M-TaYO4 by r²SCAN -> theoretical density 7.54 g/cm³, formation energy ΔE_cp relative to the most competing phases -62 meV/atom, cohesive energy 7.47 eV atom⁻¹; vs experiment: TaYO4 (phase not stated): density = 7.5 g/cm³ (Nb-activated phosphor)
In3ScS6 (R3) by HSE -> calculated direct gap E_g^dir 2.51 eV, calculated electronic band gap E_g with SOC included 2.36 eV